Calculated properties

orthorhombic Sr2La2Fe4O11 in Amm2
functional: r²SCAN
theoretical density: 5.93 g/cm^3

rhombohedral PdGeI6 in R-3
functional: rev-vdW-DF2
theoretical density: 5.15 g/cm^3
formation energy ΔEcp relative to the most competing phases: 64 meV per atom